Calculated properties

## P6/mmm NbAu2(11-20) on Pm-3m FeCo(110)
r²SCAN+rVV10 results
work of separation: 4.26 J/m²
shortest distance across: 2.64 Å
contact potential: 0.08 eV

## RhGe on an AlGaSb2 (110) substrate
r2SCAN meta-GGA results
interface energy: 0.45 J/m²

## Sr (111)/baddeleyite-type ZrO2 (−111) interface
r²SCAN+rVV10 with HSE06 band edges results
electron barrier: 0.68 eV

## W (110)/Li3PO4 (010) interface
r²SCAN+rVV10 with HSE06 band edges results
electron barrier: 3.85 eV

## rhombohedral RbNdS2 (10-11) on a monoclinic Ba3P14 (10-1) substrate
r²SCAN+rVV10 results
work of separation: 0.58 J/m²
shortest distance across: 2.98 Å
interface dipole: -0.88 eV

## Fm-3m Al(111) on R-3m BaGeF6(11-20)
r²SCAN+rVV10 with HSE06 band edges results
remark: this method failed a lab check: a barrier's change between two metals on one substrate
electron barrier: 1.78 eV
hole barrier: 6.78 eV

## Ga (010)/polar orthorhombic hafnia-type ZrO2 (110) interface
r²SCAN+rVV10 results
spacing: 1.91 Å

## largely disordered Mg3Pt on top of Al2O3, interfacial oxygen 2 nm⁻²
r2SCAN meta-GGA results
remark: a learned potential made the glass; this method failed its lab check
effective work function: 3.560 eV